{"formula": "neutral Cu atom interacting with a neutral Kr atom in vacuum", "case": "head-on impact, CM-frame energies, lowest electronic state obtained", "xc": "scalar-relativistic Hartree-Fock", "remark": "not checked against measurements", "distance of closest approach (at 1000 eV) [Å]": 0.588, "distance of closest approach (at 3000 eV) [Å]": 0.4089}
{"formula": "neutral Cl atom interacting with a neutral K atom in vacuum", "case": "head-on impact, CM-frame energies, lowest electronic state obtained", "xc": "scalar-relativistic CCSD(T)", "remark": "not checked against measurements", "distance of closest approach (at 1000 eV) [Å]": 0.4534, "distance of closest approach (at 3000 eV) [Å]": 0.2928}
{"formula": "neutral Pd atom interacting with a neutral Xe atom in vacuum", "case": "head-on impact, CM-frame energies, lowest electronic state obtained", "xc": "scalar-relativistic CCSD(T)", "remark": "not checked against measurements; less sure, as one determinant describes the pair poorly", "distance of closest approach (at 300 eV) [Å]": 0.987, "distance of closest approach (at 1000 eV) [Å]": 0.725}
{"formula": "neutral Be atom interacting with a neutral Ca atom in vacuum", "case": "head-on impact, CM-frame energies, lowest electronic state obtained", "xc": "scalar-relativistic Hartree-Fock", "remark": "not checked against measurements", "distance of closest approach (at 1 eV) [Å]": 2.341, "distance of closest approach (at 3 eV) [Å]": 1.902, "distance of closest approach (at 10 eV) [Å]": 1.337, "distance of closest approach (at 30 eV) [Å]": 1.002, "distance of closest approach (at 100 eV) [Å]": 0.710, "distance of closest approach (at 300 eV) [Å]": 0.4627}
{"formula": "an isolated pair of neutral Al and Rb atoms", "case": "lowest electronic state found, head-on collision, by centre-of-mass energy", "xc": "scalar-relativistic ωB97M-V", "remark": "not checked against measurements", "distance of closest approach (at 1000 eV) [Å]": 0.501, "distance of closest approach (at 3000 eV) [Å]": 0.3267}
{"formula": "system of two uncharged Sc atoms in free space", "case": "head-on impact, CM-frame energies, lowest electronic state obtained", "xc": "scalar-relativistic ωB97M-V", "remark": "not checked against measurements", "distance of closest approach (at 1 eV) [Å]": 1.920, "distance of closest approach (at 3 eV) [Å]": 1.718, "distance of closest approach (at 10 eV) [Å]": 1.487, "distance of closest approach (at 30 eV) [Å]": 1.236, "distance of closest approach (at 100 eV) [Å]": 0.943, "distance of closest approach (at 300 eV) [Å]": 0.711}
{"formula": "neutral Ne atom interacting with a neutral W atom in vacuum", "case": "head-on impact, CM-frame energies, lowest electronic state obtained", "xc": "scalar-relativistic MP2", "remark": "not checked against measurements", "distance of closest approach (at 1000 eV) [Å]": 0.511, "distance of closest approach (at 3000 eV) [Å]": 0.3504}
{"formula": "neutral He atom interacting with a neutral Pt atom in vacuum", "case": "head-on impact, CM-frame energies, lowest electronic state obtained", "xc": "scalar-relativistic CCSD(T)", "remark": "not checked against measurements; lacks spin-orbit coupling, which matters here", "distance of closest approach (at 1 eV) [Å]": 1.448, "distance of closest approach (at 3 eV) [Å]": 1.275, "distance of closest approach (at 10 eV) [Å]": 1.076, "distance of closest approach (at 30 eV) [Å]": 0.880, "distance of closest approach (at 100 eV) [Å]": 0.659}
{"formula": "an isolated pair of neutral Ga and Ag atoms", "case": "lowest electronic state found, head-on collision, by centre-of-mass energy", "xc": "scalar-relativistic PBE0", "remark": "not checked against measurements", "distance of closest approach (at 1 eV) [Å]": 1.889, "distance of closest approach (at 3 eV) [Å]": 1.780, "distance of closest approach (at 10 eV) [Å]": 1.585, "distance of closest approach (at 30 eV) [Å]": 1.364, "distance of closest approach (at 100 eV) [Å]": 1.107, "distance of closest approach (at 300 eV) [Å]": 0.866}
{"formula": "neutral Si atom interacting with a neutral Ba atom in vacuum", "case": "head-on impact, CM-frame energies, lowest electronic state obtained", "xc": "scalar-relativistic ωB97M-V", "remark": "not checked against measurements", "distance of closest approach (at 1 eV) [Å]": 2.074, "distance of closest approach (at 3 eV) [Å]": 1.925, "distance of closest approach (at 10 eV) [Å]": 1.687, "distance of closest approach (at 30 eV) [Å]": 1.431, "distance of closest approach (at 100 eV) [Å]": 1.119, "distance of closest approach (at 300 eV) [Å]": 0.817}
{"formula": "an isolated pair of neutral Co and Os atoms", "case": "lowest electronic state found, head-on collision, by centre-of-mass energy", "xc": "scalar-relativistic r2SCAN", "remark": "not checked against measurements", "distance of closest approach (at 300 eV) [Å]": 0.852, "distance of closest approach (at 1000 eV) [Å]": 0.646, "distance of closest approach (at 3000 eV) [Å]": 0.4711}
{"formula": "neutral Nb atom interacting with a neutral Au atom in vacuum", "case": "head-on impact, CM-frame energies, lowest electronic state obtained", "xc": "scalar-relativistic PBE0", "remark": "not checked against measurements", "distance of closest approach (at 1 eV) [Å]": 1.962, "distance of closest approach (at 3 eV) [Å]": 1.870, "distance of closest approach (at 10 eV) [Å]": 1.687, "distance of closest approach (at 30 eV) [Å]": 1.464, "distance of closest approach (at 100 eV) [Å]": 1.200, "distance of closest approach (at 300 eV) [Å]": 0.966}